Simulation summary

| crystal | symmetry | functional | remark | result |
|---|---|---|---|---|
| tetragonal TaPd | P4/nmm | r²SCAN | - | cell length a 3.288 Å; c 6.065 Å; calculated density 14.56 g cm⁻³; average nearest-neighbor distance 2.695 Å; minimum first-shell distance around Ta 2.695 Å; maximum first-shell Ta–neighbour separation r_max 3.288 Å |
| cubic PdSn2 | Fm-3m | HSE | without LO-TO splitting | highest optical phonon frequency at Γ 141 cm^-1 |